DFT results

ZnGa2SiN4 (Pmm2); r²SCAN; lowest ω$_{opt}$(Γ) (< 0 if imaginary) 140.3 cm^-1; lattice thermal conductivity at 300 K, averaged over x, y and z 53.13 W/(m K); mean κ$_{lat}$ of the monoisotopic crystal at T = 300 K 56.94 W/(m K)
Ag3BiS4 (I-42m); PET-OMAD-S (machine-learned potential); lowest ω$_{opt}$(Γ) (< 0 if imaginary) 35.80 cm^-1